{"formula": "Ni5Si3", "sg": "No. 193", "xc": "r²SCAN", "reflectance (λ = 450 nm) [%]": 46, "reflectance (λ = 550 nm) [%]": 50, "reflectance (λ = 633 nm) [%]": 52, "reflectance (λ = 650 nm) [%]": 52}